Calculated properties

formula; symmetry; case; method; result
Pb3Sc2Cr2As2O5; I4/mmm; -; PBEsol+DMFT; "maximum long-time d-shell magnetic moment in the paramagnetic phase 3.461 μB; largest instantaneous d-shell magnetic moment 3.737 μB"
Mn2Co2Al7; C2/m; -2% biaxial strain in the (001) plane; PBEsol+DMFT; "maximum long-time d-shell magnetic moment in the paramagnetic phase 1.430 μB; largest instantaneous d-shell magnetic moment 2.312 μB; quasiparticle mass enhancement 2.565"
NaCrF6; Fm-3m; -; PBEsol+DMFT; "maximum long-time d-shell magnetic moment in the paramagnetic phase 0.988 μB; largest instantaneous d-shell magnetic moment 1.659 μB"
Ni2CoV2Si4; P3m1; -; PBEsol+DMFT; "maximum long-time d-shell magnetic moment in the paramagnetic phase 0.901 μB; largest instantaneous d-shell magnetic moment 2.117 μB; quasiparticle mass enhancement 1.650"
Ru2YAsP; I4mm; -; PBEsol+DMFT; "maximum long-time d-shell magnetic moment in the paramagnetic phase 0.048 μB; largest instantaneous d-shell magnetic moment 1.440 μB; quasiparticle mass enhancement 1.077"
Co4FeRe3; I4/mmm; -; PBEsol+DMFT; "maximum long-time d-shell magnetic moment in the paramagnetic phase 1.122 μB; largest instantaneous d-shell magnetic moment 2.045 μB; quasiparticle mass enhancement 1.789"
TiNBr; R-3m; +0.75% biaxial strain in the (0001) plane; PBEsol+DMFT; "maximum long-time d-shell magnetic moment in the paramagnetic phase 0.000 μB; largest instantaneous d-shell magnetic moment 1.313 μB"
Ti4MgCaO10; Amm2; -; PBEsol+DMFT; "maximum long-time d-shell magnetic moment in the paramagnetic phase 0.000 μB; largest instantaneous d-shell magnetic moment 1.203 μB"
Au3Co2Ti3; P-62m; external pressure of 8 GPa; PBEsol+DMFT; "maximum long-time d-shell magnetic moment in the paramagnetic phase 0.124 μB; largest instantaneous d-shell magnetic moment 1.630 μB; quasiparticle mass enhancement 1.204"
NiCo2Fe5; R3m; -; PBEsol+DMFT; "maximum long-time d-shell magnetic moment in the paramagnetic phase 2.177 μB; largest instantaneous d-shell magnetic moment 2.552 μB"
Al4NiCr3; P4/mmm; -; PBEsol+DMFT; "maximum long-time d-shell magnetic moment in the paramagnetic phase 2.860 μB; largest instantaneous d-shell magnetic moment 3.252 μB"
TiNb3W3Al; R3; -; PBEsol+DMFT; "maximum long-time d-shell magnetic moment in the paramagnetic phase 0.066 μB; largest instantaneous d-shell magnetic moment 1.727 μB; quasiparticle mass enhancement 1.061"
AlMo; Pmma; -; PBEsol+DMFT; "maximum long-time d-shell magnetic moment in the paramagnetic phase 0.106 μB; largest instantaneous d-shell magnetic moment 1.745 μB; quasiparticle mass enhancement 1.107"
La2Co2Pb; R-3m; -; PBEsol+DMFT; "maximum long-time d-shell magnetic moment in the paramagnetic phase 0.164 μB; largest instantaneous d-shell magnetic moment 1.422 μB; quasiparticle mass enhancement 1.145"
Mn3CrMo4; P4/mmm; -; PBEsol+DMFT; "maximum long-time d-shell magnetic moment in the paramagnetic phase 1.452 μB; largest instantaneous d-shell magnetic moment 2.380 μB; quasiparticle mass enhancement 2.347"
ZnMn3La2Si4; P-4m2; -; PBEsol+DMFT; "maximum long-time d-shell magnetic moment in the paramagnetic phase 2.801 μB; largest instantaneous d-shell magnetic moment 3.110 μB"
AuCoBa2N; P4/mmm; +0.5% (001) biaxial strain; PBEsol+DMFT; "maximum long-time d-shell magnetic moment in the paramagnetic phase 1.188 μB; largest instantaneous d-shell magnetic moment 1.848 μB; quasiparticle mass enhancement 3.031"
chromium(II) diphosphate; P21/c; -; PBEsol+DMFT; "maximum long-time d-shell magnetic moment in the paramagnetic phase 3.919 μB; largest instantaneous d-shell magnetic moment 3.960 μB"
ZnNi2Y2; Immm; -; PBEsol+DMFT; "maximum long-time d-shell magnetic moment in the paramagnetic phase 0.035 μB; largest instantaneous d-shell magnetic moment 0.994 μB; quasiparticle mass enhancement 1.113"
ZnIr2Co; P4mm; -; PBEsol+DMFT; "maximum long-time d-shell magnetic moment in the paramagnetic phase 0.468 μB; largest instantaneous d-shell magnetic moment 1.496 μB; quasiparticle mass enhancement 1.435"
TiCoF6; Fm-3m; -; PBEsol+DMFT; "maximum long-time d-shell magnetic moment in the paramagnetic phase 2.902 μB; largest instantaneous d-shell magnetic moment 2.920 μB"
GaZnFe4N2; P-6m2; -; PBEsol+DMFT; "maximum long-time d-shell magnetic moment in the paramagnetic phase 1.273 μB; largest instantaneous d-shell magnetic moment 2.144 μB; quasiparticle mass enhancement 2.513"
ZnRhCa2O6; C2/m; external pressure of 10 GPa; PBEsol+DMFT; "maximum long-time d-shell magnetic moment in the paramagnetic phase 1.495 μB; largest instantaneous d-shell magnetic moment 2.035 μB"
Au2PdCoFe4; I4/mmm; -; PBEsol+DMFT; "maximum long-time d-shell magnetic moment in the paramagnetic phase 2.510 μB; largest instantaneous d-shell magnetic moment 2.736 μB"